According to LDA, ordered Al0.75Ga0.25Sb [P-43m] (remark: doubtful: it includes the strain energy of another functional's geometry) has a GaSb–AlSb mixing energy (F-43m endmembers as reference) of 3.131 meV atom⁻¹.